First-principles data

Calculations on Co₄SiGe (No. 123) with RPA@r²SCAN (remark: doubtful: it includes the strain energy of another functional's geometry) yield a mixing enthalpy with respect to Fm3̄m Co₂Si and Fm3̄m Co₂Ge of -2.432 meV atom⁻¹.